DFT results

[r²SCAN] tetragonal Ca2CoPt3Si4 [No. 115], neutral Si-site vacancy (VSi) (site 2 of 3), 30-atom cell, from the pure elements: defect formation energy = 1.24 eV
[HSE06] rhombohedral Sc4IrCo2 [No. 166], neutral antisite Co on the Ir sublattice (CoIr), 28-atom cell, from the pure elements (remark: doubtful: it includes the strain energy of another functional's geometry): defect formation energy = 2.27 eV
[PBEsol] ilmenite-type NiTiO3, Pt at the Ni position (PtNi), 1 in 8 (remark: not the ground state): calculated widest gap near the Fermi level = 0.519 eV, calculated gap between filled and empty levels = 0.000 eV
[PBEsol] Ca6PdBi2, (10-10) film, about 7 Å thick (on the ordered crystal's own axes): lattice constant a = 4.475 Å, lattice constant b = 8.368 Å, mean distance to the nearest neighbour = 3.090 Å, height between the outermost atoms = 5.593 Å
[r²SCAN] orthorhombic InGaAsSb [No. 17], (110) slab, 4.3 Å film: mean distance to the nearest neighbour = 2.519 Å, distance between the film's outermost nuclei = 3.052 Å, shortest distance between two atoms = 2.399 Å
[r²SCAN] tetragonal Ni3Pt5Si8Ge8 [No. 139]: density of states within about 0.4 eV of the Fermi level = 0.324 states/eV per atom, energy of mixing from NiSiGe and PtSiGe in the P4/mmm structure = 13.80 meV/atom
[LDA] tetragonal ScZrIn [No. 107], (100) slab, 6.6 Å film: density of states within about 0.2 eV of the Fermi level = 1.471 states/eV per atom
[r²SCAN+D3(BJ)-ATM] orthorhombic In2VO5 [No. 63], (001) slab, 10.3 Å film: ionization energy = 5.16 eV
[r²SCAN] Au3Sn2Sb [C2/c]: shortest distance between two atoms = 2.751 Å
[MACE-MPA-0 (machine-learned potential)] Li2TeS3 [P21/c], (001) surface, 3.8 Å film: surface energy = 0.15 J/m2
[PBEsol] hexagonal WMo2CrN4 [No. 187], P at the N position (PN) (next to 3 Mo and 3 W), 1 in 16: density of states within about 0.4 eV of the Fermi level = 0.555 states/eV per atom
[r²SCAN] Ag2SeO3 [P21/c], Sb substituting for Se, 1 in 8: net spin moment of the cell = 1 μB, largest spin moment on one atom = 0.343 μB
[optB86b-vdW] trigonal Pt2Ni3Sn4 [No. 156]: density of states within about 0.4 eV of the Fermi level = 0.450 states/eV per atom
[r²SCAN] MoRu4Al3 [I4/mmm]: energy of formation = -0.64 eV/atom
[LDA] rhombohedral Y3Sc2In2N7 [No. 160], Ti at the Y position (TiY) (site 1 of 3), 1 in 9: calculated widest gap near the Fermi level = 0.611 eV, calculated gap between filled and empty levels = 0.000 eV
[GW (G0W0@r²SCAN)] tetragonal Ga4SiGeSe2 [No. 82]: calculated band gap = 1.69 eV
[HSE06] rhombohedral Ga4AlAs4Sb [No. 160], (11-20) slab, 8.1 Å film: calculated smallest direct gap = 1.869 eV
[LDA] Pd2GeSi [P21], (100) surface, 14.8 Å film (remark: doubtful: it includes the strain energy of another functional's geometry): surface energy = 0.95 J/m2
[r²SCAN] monoclinic IrPtPd2Ge4 [No. 6]: volume = 16.0 Å³/atom
[PBEsol] hexagonal Zr6GeSb2 [No. 189]: lowest optical phonon at the zone centre (negative if imaginary) = 88.47 cm⁻¹
[r²SCAN] rhombohedral Zr6BI12 [No. 148]: density of states within about 0.4 eV of the Fermi level = 0.170 states/eV per atom
[HSE06] hexagonal Ba3Ca3As2P4 [No. 189], neutral Ba-site vacancy (VBa), 36-atom cell: calculated widest gap near the Fermi level = 0.637 eV, calculated gap between filled and empty levels = 0.000 eV
[r²SCAN] Rb2AuCuTe2, (100) film, about 8 Å thick (on the ordered crystal's own axes), with Cs for the outermost Rb: ionization energy = 3.05 eV
[r²SCAN] tetragonal Cd2SnGeAs4 [No. 121]: lattice constant a = 5.905 Å, lattice constant c = 12.29 Å, density = 5.545 g/cm³, mean distance to the nearest neighbour = 2.531 Å, shortest distance between two atoms = 2.466 Å
[SOGGA] tetragonal HfZr2Zn3 [No. 123], (110) slab, 7.0 Å film: density of states within about 0.2 eV of the Fermi level = 1.140 states/eV per atom
[r²SCAN+D3(BJ)] NaH3O2 [Pbca]: calculated smallest direct gap = 5.109 eV
[PBEsol] rhombohedral AgCu2Sn4 [No. 166], (10-11) slab, 3.7 Å film (remark: doubtful): density of states within about 0.2 eV of the Fermi level = 0.482 states/eV per atom
[HSE06] NiAs-type AlP, (11-20) slab, 7.2 Å film (remark: doubtful: it includes the strain energy of another functional's geometry): surface energy = 0.59 J/m2
[HSEsol] orthorhombic Ni2Cu5Al [No. 55]: density of states within about 0.4 eV of the Fermi level = 0.240 states/eV per atom
[r²SCAN] monoclinic MgAgInSe2S [No. 8]: volume = 26.2 Å³/atom
[rev-vdW-DF2] orthorhombic YPtAg [No. 63], (010) slab, 14.3 Å film: work function = 2.91 eV
[HSE06] hexagonal TiMnGaC [No. 186] (remark: doubtful: it includes the strain energy of another functional's geometry): energy of formation = -0.25 eV/atom